First-principles data

GGA-PBE run on Ti-Mn compound TiMn (space group Pm-3m) finished: maximum magnetic moment on an individual atom = 1.06 μB, μ_0M_s = 0.31 T, absolute DOS spin polarization at EF = 71 %, energy advantage of parallel spin alignment over the best alternative arrangement = 14 meV per magnetic atom